We ran r2SCAN+rVV10 on a surface Mo atom (bonded to H, O and 10 Mo, and to Si of the adsorbate; 1.0 Å below the adsorbate-free surface's top heavy atom; one of 2 alike) beside intact adsorbed Si2H6 on Mo(110), with half a layer of O in threefold hollows (2×1) (coverage 0.89 per nm²) (remark: partly dissociated, with a bond stretched by over 18%) and found that its d(Mo–H) is 1.88 Å, its d(Mo–O) is 2.15 Å, its Mo-Mo bond length (min) is 2.65 Å, its d_max(Mo–Mo) is 3.24 Å and its Mo–Si bond length to the adsorbate is 2.59 Å.